{"formula": "baddeleyite (ZrO2)", "case": "Ge_Zr–N_O complex, charge-state-specific ground-state geometry", "xc": "r2SCAN", "remark": "not checked against measurements", "V_rel (q = -1, EF = VBM) [Å³]": 2.7, "V_rel (q = -1, EF = CBM) [Å³]": 2.6, "change in formation energy per unit tensile biaxial strain in the (001) plane for charge state -1 with the Fermi level at the valence band maximum [meV/%]": 36, "strain coefficient of the formation energy for uniaxial stress along [100], tension positive, charge state q = -1, EF = VBM [meV/%]": -82}
{"formula": "Ir(acac)3 adsorbed on Ir(111) precovered with 3.1 C2H5 per nm²", "case": "1.61 nm² cell, acac: acetylacetonate", "xc": "rev-vdW-DF2", "Bader net charge Q_ads [e]": -0.48, "Δφ on adsorption [eV]": -1.14, "wavenumber of the stiffest harmonic adsorbate mode [1/cm]": 3108}
{"formula": "the transition state of the gas-phase oxidative addition CuI + N2H4 → Cu(NH2)2I", "case": "singlet path", "xc": "ωB97X-D3(BJ)", "remark": "spin-contaminated", "abs(ν_imag) [1/cm]": 415, "net Hirshfeld charge on the first reactant moiety [e]": 0.00, "absolute net spin population of the first-reactant fragment": 0.37}
{"formula": "clean GaN(0001)-2×2 with Ga adatoms", "case": "reaction NH2N(CH3)2(g) → NH2* + N(CH3)2* (dissociative adsorption; NH2 goes to the Ga rest atom and N(CH3)2 to the Ga adatom) at an adatom and the nearest rest atom (bare Ga and bare Ga), 1.05 nm² cell", "xc": "RPBE//r2SCAN+rVV10", "remark": "r2SCAN+rVV10 missed its lab check on barriers", "Ea from the adsorbed state [eV]": 0.79, "transition state energy with respect to the isolated reactants [eV]": 0.38, "barrier for the reverse reaction [eV]": 2.99}
{"formula": "oxygen vacancy near the a-La2O3/a-SiO2 interface", "case": "mixed La/Si coordination (2 La, 1 Si), 0.3 Å inside a-SiO2 from interface 1", "xc": "HSE06", "remark": "one site in one model; shallow levels aren't counted", "equilibrium trap charge state with EF at Ev of a-La2O3 [e]": 2, "stable charge q with the Fermi energy at the amorphous La2O3 conduction-band edge [e]": 0.00}
{"formula": "atom of hydrogen bound to the aluminum-terminated (110) face of Al3Ti already covered with 12.1 carbon atoms per square nanometer", "case": "slab cell with a surface area of 1.4 nm²", "xc": "rev-vdW-DF2", "remark": "the surface itself rearranges; the layer rearranges into a lower form than its reference; the layer has a lower arrangement that the search missed; the search may have missed a lower arrangement of the layer; may include a further rebuilding of the surface", "wavenumber of the stiffest harmonic adsorbate mode [1/cm]": 1375}
{"formula": "amorphous In-Ga-Zn oxide (In:Ga:Zn = 1:3:6)", "case": "Zn atom (bonded to 3 O and 1 H; to 5 O without the defect; 1.80 Å from the defect) at two interstitial H from a split H2 (charge 0; as one H on metal and a hydroxyl; the metals nearest to either H are Zn at 1.7 Å, Zn at 1.8 Å, Ga at 2.3 Å, Zn at 2.5 Å and In at 2.7 Å)", "xc": "r2SCAN", "remark": "not checked against measurements; a learned potential made the glass; with the core hole its sign may differ", "initial-state contribution to the Zn 1s binding energy shift from the average over Zn atoms in the defect-free film [eV]": 0.59, "Zn 1s BE shift (initial state only, same atom, defective minus pristine) [eV]": 0.48}
{"formula": "abstraction reaction Ta(CH3)3Cl2 + Br → Ta(CH2)(CH3)2Cl2 + HBr in the gas phase", "xc": "PW6B95-D3(BJ)//ωB97X-D3(BJ)", "remark": "the same calculation in ωB97M-V missed its lab check on transition metals' reaction enthalpies", "ΔH of reaction at 298 K [kJ mol⁻¹]": 39.7}
{"formula": "alpha-Al2O3", "sg": "R-3c, no. 167", "case": "Ga_Al–Hf_Al complex, defect charge of +1", "xc": "r2SCAN", "remark": "such values missed their lab check, which had only other elements", "Al 2p binding-energy shift from the defect-free crystal in the initial-state approximation (average of 3 atoms 2.9 Å from the defect center) [eV]": 0.38, "Al 2p binding-energy shift from the defect-free crystal in the initial-state approximation (average of 2 atoms 3.0 Å from the defect center) [eV]": 0.48}
{"formula": "amorphous indium gallium oxide with an atomic In:Ga ratio of 1:1", "case": "O atom (bonded to 2 In and 1 Ga; 3.35 Å from the defect) at an O vacancy (charge 0; the missing O was bonded to 1 In and 2 Ga; nearest metals In at 1.5 Å, Ga at 1.8 Å, Ga at 2.5 Å, Ga at 3.0 Å and Ga at 3.6 Å)", "xc": "r2SCAN", "remark": "not checked against measurements; a learned potential made the glass; with the core hole its sign may differ", "initial-state contribution to the O 1s binding energy shift from the average over O atoms in the defect-free film [eV]": -0.21, "O 1s BE shift (initial state only, same atom, defective minus pristine) [eV]": 0.20}
{"formula": "NH2/NH-terminated β-Si3N4(10-10) (4.5 NH2/nm², 4.5 NH/nm²)", "case": "etch step (*N)3Si(NH2) + HF(g) + H2O(g) → (*N)3SiF + H2O(g) + NH3(g) (HF replacing NH2, with H2O as the proton's relay), A_cell = 1.32 nm²", "xc": "RPBE//r2SCAN+rVV10", "remark": "r2SCAN+rVV10 missed its lab check on barriers; a proton is already shared or passed in the adsorbed state", "Ea (from the adsorbed state) [eV]": 0.95}
{"formula": "quartz (SiO2)", "sg": "P3221, no. 154", "case": "Al_Si–C_Si complex, N↑ − N↓ equivalent to 1 μB at q = 0 and 0 μB at q = -1", "xc": "HISS", "remark": "such values missed their lab check", "photon energy of vertical emission on electron capture at charge 0, if radiative [eV]": 3.57, "E_abs for electron photoemission to the conduction band from q = -1 (vertical) [eV]": 8.23, "vertical emission energy for recombination of a valence band hole with the defect in charge state -1 [eV]": 0.74, "vertical photoionisation energy for hole release from charge state 0 [eV]": 5.41}
{"formula": "adsorbate-free hexagonal La2O3(0001)", "case": "band of the rock of CH3 bonded to N (mixed with the skeletal bend at N bonded to two C and two La; the 4th highest in wavenumber of 4 such; one mode per cell) at the reacting site after the step SiMe3(NMe2) → SiMe3* + NMe2*, 1.2 nm² per periodic cell", "xc": "PBEsol", "remark": "not checked against measurements; the product may have lower forms", "IR intensity per cell with the field normal to the surface [km/mol]": 1.8}
{"formula": "rutile TiO2", "sg": "P42/mnm, no. 136", "case": "Ir_Ti, charge +1, spin 1, about D2h symmetry, nucleus: Ir with 6 O at 1.91 to 1.97 Å, part of the defect and with the most spin", "xc": "DD-PBE0 on HSE06 geometries", "remark": "transition-metal guests' couplings missed their lab check; the orbital term is left out, and may be large; the isotropic part lacks core polarization", "anisotropic ¹⁹³Ir hyperfine constant b (A∥ = a + 2b) [MHz]": 9.94}
{"formula": "pristine TiN (100) facet", "case": "surface Ti atom (bonded to 5 N, and to P of the adsorbate; 0.1 Å below the adsorbate-free surface's top heavy atom) beside reacted PCl3 (split into Cl2P (on Ti) and Cl (on Ti)), at a coverage of 0.86/nm²", "xc": "PBEsol ΔSCF on r2SCAN+rVV10 geometries", "remark": "its lab check passed, but had no case like this; other products may be lower", "XPS chemical shift of Ti 2p3/2 from the substrate component [eV]": -0.03}
{"formula": "CH on Se's site in free-standing monolayer 1T-ZrSe2", "xc": "r2SCAN+rVV10", "remark": "depends on the cell's size; not checked against measurements", "formation energy when neutral (from graphite, H2 gas and solid Se) [eV]": 3.04}
{"formula": "the gas-phase protolysis ScH2Br + H2 → ScH3 + HBr", "xc": "ωB97M-V//ωB97X-D3(BJ)", "remark": "this method missed its lab check on transition metals' reaction enthalpies", "ΔH of reaction at 298 K [kJ mol⁻¹]": 215.3, "Gibbs free energy of reaction at 100 °C and 1 bar [kJ mol⁻¹]": 211.7, "Gibbs free energy of reaction at 200 °C and 1 bar [kJ mol⁻¹]": 211.0, "Gibbs free energy of reaction at 300 °C and 1 bar [kJ mol⁻¹]": 210.5, "Gibbs free energy of reaction at 400 °C and 1 bar [kJ mol⁻¹]": 210.1}
{"formula": "reaction Ru(C6H6)(chd)* → Ru(C6H6)* + chd* on Ru(10-15) precovered with 1.2 chd per nm²", "case": "1.69 nm² cell, chd: 1,3-cyclohexadiene", "xc": "optB88-vdW//rev-vdW-DF2", "remark": "the same calculation in rev-vdW-DF2 missed its lab check on clean surfaces' barriers; DFT didn't follow the whole path; it binds differently on the clean surface", "transition-state energy relative to that on the clean surface, both referenced to the gas phase [eV]": 0.59}
{"formula": "the reactant complex of the gas-phase ligand exchange SiH3N(CH3)2 + In(CH3)3 → SiH2(CH3)(N(CH3)2) + InH(CH3)2", "case": "singlet", "xc": "r2SCAN-D4//ωB97X-D3(BJ)", "remark": "not checked against measurements", "ΔH_298 with respect to the isolated reactants [kJ mol⁻¹]": -59.2}
{"formula": "CaF2", "sg": "Fm-3m", "case": "vacancy of Ca next to interstitial H, charge -1, C2v symmetry, local vibrational mode: the 2nd highest of 4, an asymmetric F-H-F stretch", "xc": "HSE06 at r2SCAN's lattice", "harmonic vibrational frequency (72-site supercell, single k-point) [1/cm]": 1291}
{"formula": "Al2 Cu1", "sg": "I4/mcm, no. 140", "case": "Si_Cu + O_i defect complex, θ structure, 96-site cell, d = 5.62 Å, no host atom neighbouring both, O with 4 Al neighbours", "xc": "r2SCAN", "relaxation volume change ΔV_rel on pairing [Å³]": 0.1, "max. displacement of a matrix atom [Å]": 0.24, "Bader charge on Si [e]": -2.09, "closest Si-Cu contact [Å]": 2.34, "distance of the silicon atom from its nominal lattice position [Å]": 0.02, "Bader charge on O [e]": -1.82}
{"formula": "crystalline silicon (Fd-3m) with 7.7×10²⁰ cm⁻³ of titanium impurities occupying 1.56% of the lattice sites", "case": "periodic neutral impurities, r2SCAN lattice of the undoped host, spin-orbit coupling neglected", "xc": "LAK on r2SCAN geometries", "remark": "not checked against measurements", "center of the conduction-band Ti d level relative to the valence band edge [eV]": 1.63, "lower edge of the Ti d level in the conduction band relative to the VBM [eV]": 1.07, "upper edge of the titanium d resonance in the conduction band with respect to the valence-band maximum [eV]": 2.40, "degree of filling of the Ti d-derived band lying in the conduction band [%]": 0.0, "projection of the conduction-band Ti d level onto the Ti atom [%]": 55}
{"formula": "Al1 Ga1 Sb2", "sg": "P-4m2, no. 115", "case": "As_Al, alloy with an ordered atomic arrangement", "xc": "HSE06", "zero-phonon transition energy for hole capture by the q = 0 defect [eV]": 0.60, "Franck-Condon shift dFC for capture of a hole by a center of charge 0 [eV]": 0.09, "luminescence peak if a centre of charge 0 captures a hole radiatively [eV]": 0.52, "PL band width W(300 K) for hole capture by the 0 state [eV]": 0.16}
{"formula": "Pt2 Si1", "sg": "I4/mmm, no. 139", "case": "freestanding 0.33-nm-thick (101)-oriented thin film, atomic layers: 3, termination: Pt on Si (both surfaces), as-cut outer layer spacing: 0.82 Å", "xc": "PBEsol on rescaled r2SCAN geometries", "remark": "this method missed its lab check on elements' work functions", "work function [eV]": 5.35}
{"formula": "gaseous S(OH)(OiPr)", "case": "name: hydroxo(isopropoxo)sulfur", "xc": "G0W0@ωB97X-D3(BJ)//ωB97X-D3(BJ)", "binding energy of occupied level 7 counted down from the HOMO, degenerate levels counted once [eV]": 14.1, "binding energy of occupied level 8 counted down from the HOMO, degenerate levels counted once [eV]": 14.3, "binding energy of occupied level 9 counted down from the HOMO, degenerate levels counted once [eV]": 14.5, "binding energy of occupied level 10 counted down from the HOMO, degenerate levels counted once [eV]": 15.6, "binding energy of occupied level 11 counted down from the HOMO, degenerate levels counted once [eV]": 15.8, "binding energy of occupied level 12 counted down from the HOMO, degenerate levels counted once [eV]": 16.4}
{"formula": "aluminum on the zinc site near the interface of a-Al2O3 on a-InGaZn4O7", "case": "3-coordinated site (all O) in amorphous Al2O3, 0.0 Å away from interface 2", "xc": "HSE06", "remark": "one site in one model", "total spin moment in charge state +1 [Bohr magnetons]": 0.00, "d(Al–O), shortest bond of the Al atom, q = +1 [Å]": 1.820, "intrinsic atomic orbital charge, Al atom, q = +1 [e]": 1.32}
{"formula": "GaP", "sg": "F-43m", "case": "recoiling Ga atom, bonded to 4 P, 144-atom cell at 0 K, kicked along [1 1 0.17], 28° from pointing at a bonded neighbour, on a line that passes 0.5 Å from the Ga atom 3.8 Å ahead", "xc": "r2SCAN molecular dynamics", "remark": "not checked against measurements; the atoms were still rearranging at a trajectory's end", "total formation energy of the relaxed defects left by a recoil of 35.7 eV [eV]": 7.70}
{"formula": "loss of one I atom from adsorbed MoI4 to the surface, forming MoI3* and I*, on Si-terminated Mo5Si3(110)", "xc": "r2SCAN+rVV10//rev-vdW-DF2", "remark": "the same calculation in rev-vdW-DF2 missed its lab check; it probably has a faster way to split; only an estimate, as no saddle converged", "reaction barrier measured from the adsorbed reactant [eV]": 0.21, "transition-state energy referenced to the vapor-phase reactant [eV]": -3.29}
{"formula": "amorphous phase of In-Ga-Zn-O with 3:1:2 cation stoichiometry", "case": "In atom (bonded to 5 O; to 6 O without the defect; 2.28 Å from the defect) at an O vacancy (charge +2; the missing O was bonded to 2 In and 1 Zn; nearest metals Zn at 2.2 Å, In at 2.3 Å, In at 2.4 Å, Zn at 2.7 Å and In at 3.0 Å)", "xc": "LAK on r2SCAN geometries", "remark": "such values missed their lab check, which had only other elements; a learned potential made the glass; includes a lasting rearrangement of the glass; the sign means little, as η is near 1", "¹¹⁵In nuclear quadrupole coupling constant (C_Q) [MHz]": -147}
{"formula": "in-plane Te_Se + V_Se pair in a suspended 2H-WSe2 monolayer", "xc": "r2SCAN+rVV10", "remark": "not checked against measurements", "ΔHf for q = 0 with solid Te and solid Se as reservoirs [eV]": 3.74}
{"formula": "ferroelectric o-phase (Pca21) HfO2 (111) layer between two grounded Ru (0001) contacts", "case": "6 cation planes thick, hcp Ru strained to fit the film, abrupt single-domain model, polarization counted from cubic fluorite, with 1/2 O removed and 1/2 F added for each outermost cation at its top interface, polarized toward the top interface", "xc": "PBEsol on r2SCAN+rVV10 geometries", "remark": "not checked against measurements; includes any change in the interface's reconstruction", "energy change from the stoichiometric interface (relative to O2 and F2 at 0 K, uncorrected) [eV per O replaced]": -0.04}
{"formula": "Zn-doped Si (Fd-3m, 3.12 at.% substitutional Zn, 1.5×10²¹ cm⁻³)", "case": "periodic neutral impurities, r2SCAN lattice of the undoped host, spin-orbit coupling neglected", "xc": "LAK on r2SCAN geometries", "remark": "not checked against measurements", "Ω_cell × rms hole–dopant matrix element Mkk′ for k and k′ 0.82 Å⁻¹ apart at 0.32 eV from the band edge [eV Å³]": 200}